Simulation summary

[TPSS] BeCdHgS3 (P3m1), neutral sulfur-on-mercury antisite defect (S_{Hg}), 24-atom supercell: net spin magnetization integrated over the cell = 2 μB, maximum site-projected spin moment = 0.465 μB
[GLLB-SC] CdPSe2S (C2/m) (remark: doubtful): direction-averaged hole mass mh (harmonic mean) = 0.795 m₀
[r²SCAN] Rb2PdF6(111) slab (Fm-3m), 9.9 Å slab: electron affinity = 4.53 eV
[r²SCAN] Zr2Ti3RuN6 (C2/m), nitrogen-site carbon (C_{N}) (site 1 of 2), C doping level: 4.17% (remark: doubtful: the cells may differ in a second way, such as a distortion that only some of them made, so their differences needn't come from the stated change): avg. dopant–NN distance (6 neighbors) = 2.135 Å